Computed values

* Ba$_3$SrGa$_4$Si$_4$ (barium strontium gallium silicide) (P$\bar{6}$m2, No. 187), -0.75% uniaxial strain along [0001]: GGA-PBEsol lattice constant c 4.909 Å, density 4.914 g/cm³, mean distance to the nearest neighbour 2.766 Å, mean transverse strain 0.125 %
* GeO2 (Ima2), +1% uniaxial strain along [100]: r2SCAN meta-GGA lattice constant c 5.076 Å, density 3.027 g/cm³, mean transverse strain -0.705 % [measured: unstrained GeO2 (tetragonal, P42/mnm): density = 6.239 g/cm³ (298 K)]